{"formula": "LiNbO2", "sg": "P63/mmc", "case": "-0.5% biaxial strain in the (0001) plane", "xc": "GW (G0W0 from PBE)", "calculated smallest direct gap [eV]": 2.459}
{"formula": "Sc3AlN4", "sg": "Cmmm", "case": "+1.6% biaxial strain in the (001) plane", "xc": "HSEsol", "calculated smallest direct gap [eV]": 1.258}
{"formula": "HfTiI8", "sg": "P2, no. 3", "xc": "DFT-HSE06", "calculated smallest direct gap [eV]": 2.005}
{"formula": "SiC", "sg": "P3m1, no. 156", "case": "+3% biaxial strain parallel to (10-10), zero out-of-plane strain", "experimental value": "unstrained SiC (cubic, F-43m): smallest direct gap = 6.0 eV (300 K)", "xc": "DFT-HSE06", "calculated smallest direct gap [eV]": 3.833}